Simulation summary

- monoclinic Ni₄Sb₂O₉ (#9): a study of an altermagnet's splitting in HSE06 (with r2SCAN+U's k-mesh correction) (remark: from a coarse k-mesh) mean altermagnetic splitting in HSE06 0.028 eV
- rhombohedral Al₃CrO₆ (#146): DFT-PBE shear modulus 134 GPa, Young's modulus 336 GPa
- rhombohedral Ag₃Cu₂Au₃S₄ (#166): DFT-r2SCAN density 8.28 g/cm³, cohesive energy 3.36 eV/atom
- orthorhombic CsCuZrS₃ (#63): r2SCAN+rVV10 volume 23.6 Å³/atom
- rhombohedral NdAlH₆ (#166): PBEsol, harmonic lowest optical phonon at Γ (negative if imaginary) by PBEsol -237 cm⁻¹, highest phonon at Γ without the LO shift by PBEsol 1653 cm⁻¹, lowest phonon among the waves that double the cell (negative if imaginary) by PBEsol 75 cm⁻¹, most imaginary phonon (negative, or 0 if there is none) by PBEsol -237 cm⁻¹, top of the phonon spectrum by PBEsol 1655 cm⁻¹
- C4S4F6 (P-1): r2SCAN+D4 energy of formation -0.82 eV/atom
- hexagonal Ca(OH)Br (#186): rev-vdW-DF2 energy of formation -2.08 eV/atom
- tetragonal AgZn₂AlTe₄ (#121): HSEsol volume 28.9 Å³/atom